Co adatom (single) on Co(0001), top layer Co_3Cu in composition was studied in RPBE (remark: the added element's arrangement is assumed), where its shortest distance to an Co atom at the transition state of the lowest-barrier hop equals 2.18 Å, its transition-state height above the clean surface's topmost atom, for the lowest-barrier hop equals 1.65 Å, its Bader charge at the saddle point of the lowest-barrier hop equals 0.11 e and its abs(μ_spin) on the adatom (Hirshfeld, easiest-hop saddle) equals 2.19 Bohr magnetons.